First-principles data

DFT (r2SCAN) gives O2 Ta1 [I4₁/amd] a magnetic moment per atom of 0.0 μB per atom.
DFT (r2SCAN) predicts that Cu1 Sc1 Se2 [C2/m] has a ρ of 5.26 g cm⁻³ and a cohesion energy of 4.50 eV atom⁻¹. Measurements on Cu1 Sc1 Se2 (trigonal, P-3) find a density of 5.39 g/cm³ (X-ray).
r2SCAN+rVV10 predicts that the Ge1 Pd1 Te1 (100) surface [P2₁3] has an electron work function of 4.9 eV.
Boltzmann equation in r2SCAN predicts that B1 La1 O5 Si1 [P3₁] has a coherence fraction κC/(κP + κC) at 300 K from r2SCAN BTE calculations of 9.87 %, an anisotropy factor κ_lat(max)/κ_lat(min) at T = 300 K from the BTE with the r2SCAN meta-GGA of 1.72, a smallest eigenvalue of the κL tensor at 300 K (r2SCAN-BTE) of 3.07 W/(m K), a mean ratio of phonon line width to phonon frequency at 300 K (DFT-BTE, r2SCAN) of 1.63 % and a BTE-calculated mean phonon thermal conductivity κph at 300 K using the r²SCAN functional of 3.82 W/(m K).
r2SCAN+rVV10 predicts that Cd1 In1 Sb1 Te1 [R3m] has a ρ of 5.70 g cm⁻³, an E_compound − E_competing phases of 17 meV per atom and a cohesion energy of 2.66 eV atom⁻¹.
strained cells' levels (r2SCAN, without spin-orbit coupling) gives MgSb2 [I4122] (temperature: 300, bands: hse06, carriers: electrons, doping: 19) an electron DP constant of 2.0 eV.
hybrid DFT (HSE06) predicts that O8 Ra2 Si2 Zr1 [P4bm] has a computed lowest direct bandgap of 6.04 eV and a computed band gap with SOC of 5.84 eV.
r2SCAN+U gives Fe1 O4 Sb1 [Cmmm] a largest site-resolved magnetic moment of 4.03 μ_B, a spontaneous magnetization of 0.00 T and a ferromagnetic stabilization energy relative to the lowest competing magnetic order of -30 meV per magnetic atom.
r2SCAN+U gives Fe1 O1 [C2/c] a B0 of 162 GPa. In experiments on Fe1 O1 (wüstite, Fm-3m), the bulk modulus is 154 GPa (298 K, Drickamer press XRD compression).
DFT (r2SCAN) gives B6 Ir1 Mo1 Ru1 [Ama2] a ρ of 9.20 g cm⁻³, an E_compound − E_competing phases of -6 meV per atom, a cohesion energy of 6.57 eV atom⁻¹ and a D(EF) of 0.26 per eV per atom.
Boltzmann transport with scattering in proportion to the density of states (r2SCAN's bands fitted to HSE06's, with spin-orbit coupling) predicts that Te1 Tl1 [R3m] has a thermopower of the undoped material at 300 K with DOS-proportional scattering of 26 μV K⁻¹, a thermoelectric power for 10²⁰ electrons/cm³ at 300 K assuming a relaxation time inversely proportional to the density of states of -40 μV K⁻¹ and a thermopower at p = 10²⁰ cm⁻³ and T = 300 K with a scattering rate proportional to the density of states of 26 μV K⁻¹.
DFT (r2SCAN) gives Ca1 Mg2 Rh1 [Pnma] a volume of 22 Å³/atom.